As2 B3 In1 P2 (Amm2) by r2SCAN => unit-cell parameter a 3.512 angstrom, cell parameter along the b axis 7.169 angstrom, unit-cell edge length c 10.29 angstrom
Ga8 S5 Se3 (P1), neutral Ga monovacancy (V_Ga) (site 1 of 8), 32-atom cell by PBEsol+D3(BJ) (remark: doubtful) => M_tot per cell 0.977 Bohr magnetons
Ba2 Ca1 Mg3 (P4/mmm), neutral B interstitial (B_i), 24-atom cell by LDA => N(E) within ~0.4 eV of E_F 0.843 states/eV per atom
Al8 Cu4 La1 (Immm), neutral Cu monovacancy (V_Cu), 26-atom cell, from the pure elements by PBEsol => E_f 1.06 eV